First-principles data

Task: estimate the r2SCAN+rVV10 result for CaBrCl (Pbca).
Answer: net moment 0.00 μB per atom